Formula & System & Functional & Remark & Dissociation energy at 0 K [eV] \\
\hline
gas-phase fragmentation of the WO2(NH2)⁻ anion to WO2⁻ and neutral NH2 & - & ωB97M-V//ωB97X-D3(BJ) & not checked against measurements & 4.38 \\
gas-phase dissociation ReO3(OMe)⁻ → ReO3⁻ + OCH3 & - & ωB97M-V//ωB97X-D3(BJ) & not checked against measurements & 2.01 \\
gas-phase dissociation Mo(CO)4(NMe3)⁺ (rearranged) → Mo(CO)3(NMe3)⁺ + CO & - & ωB97M-V//ωB97X-D3(BJ) & not checked against measurements; far from the other functionals & 1.22 \\
the gas-phase dissociation Zr(SH)3⁻ (rearranged) → Zr(SH)2⁻ + SH & - & ωB97M-V//ωB97X-D3(BJ) & not checked against measurements & 5.79 \\
gas-phase dissociation Hf(SiMe3)Cl3⁺ → HfCl3 + SiMe3⁺ & - & ωB97M-V//ωB97X-D3(BJ) & not checked against measurements & 0.82 \\
the gas-phase dissociation ScCl2(OEt)⁻ → ScCl2⁻ + OEt & - & ωB97M-V//ωB97X-D3(BJ) & not checked against measurements; unsure, as CCSD(T) disagrees; a structure keeps a stray imaginary mode & 4.63 \\
the gas-phase dissociation Mo(CO)3(NH3)⁻ → Mo(CO)3⁻ + NH3 & - & ωB97M-V//ωB97X-D3(BJ) & not checked against measurements & 0.77 \\
gas-phase dissociation ZrCpCl2⁻ → ZrCpCl + Cl⁻ & - & ωB97M-V//ωB97X-D3(BJ) & not checked against measurements; a ground state's spin is unsure & 2.51 \\
the gas-phase dissociation EtCpH⁺ → EtCp⁺ + H & parent molecule: 1-ethylcyclopentadiene & ωB97M-V//ωB97X-D3(BJ) & not checked against measurements; a ground state's spin is unsure & 3.54 \\
Si(CF3)F⁺ formation from gaseous Si(CF3)F2⁺ by neutral loss of F & - & ωB97M-V//ωB97X-D3(BJ) & not checked against measurements & 5.76 \\
the gas-phase dissociation TaH2F⁺ → TaH2 + F⁺ & - & ωB97M-V//ωB97X-D3(BJ) & not checked against measurements; a ground state's spin is unsure & 16.43 \\
gas-phase dissociation TiCl(OMe)2⁺ → Ti(OMe)2⁺ + Cl & - & ωB97M-V//ωB97X-D3(BJ) & not checked against measurements & 3.73 \\
gas-phase fragmentation of IrF(CO)2⁺ to F⁺ and neutral Ir(CO)2 & - & ωB97M-V//ωB97X-D3(BJ) & not checked against measurements & 12.55 \\
gas-phase dissociation MoCl3(OEt)⁻ → MoCl3⁻ + OEt & - & ωB97M-V//ωB97X-D3(BJ) & not checked against measurements; a structure keeps a stray imaginary mode & 3.17 \\
gas-phase dissociation ZnHPh⁺ → ZnH + Ph⁺ & - & ωB97M-V//ωB97X-D3(BJ) & not checked against measurements & 2.87 \\
SnH2Br⁻ formation by gas-phase elimination of atomic Br from SnH2Br2⁻ & - & ωB97M-V//ωB97X-D3(BJ) & not checked against measurements & 2.21 \\